DFT results

At the r2SCAN+D4 level, a (10-1) slab of monoclinic TaSe3 in #11 shows a surface energy σ of 0.16 J/m2.
At the r2SCAN+rVV10 level, a (110) slab of cubic ZrCoBi in #216 (no spin) shows a surface energy σ of 1.83 J/m2.
At the r²SCAN level, a (110) slab of Nowotny–Juza LiZnAs shows a surface energy σ of 0.58 J/m2.
According to r²SCAN, the (011) surface of La3Pd3Al in Cmcm has a surface energy σ of 1.04 J/m2.
At the GGA-PBEsol level, a (021) slab of orthorhombic WMo in #65 shows a surface energy σ of 3.79 J/m2.
According to r2SCAN+rVV10, a (0001) slab of trigonal Sr2Bi2Se5 in #164 has a surface energy σ of 0.15 J/m2.
According to r²SCAN, a (01-11) slab of rhombohedral Ca2Ag12Ga5 in #166 has a surface energy σ of 0.87 J/m2.
At the r2SCAN+rVV10 level, a (10-2) slab of monoclinic Ge3SbTe6 in #11 shows a surface energy σ of 0.24 J/m2.